First-principles data

Pb<sub>2</sub>CdMgRb<sub>4</sub> (C2/m) (for T = 300 K) was studied in DFT (r2SCAN), where its third-order anharmonic force in classically sampled thermal configurations as a percent of the harmonic force equals 27, its four-phonon percentage of the total scattering rate of heat-carrying phonons equals 13 and its wave-like tunneling share of κ<sub>L</sub> in percent equals 11.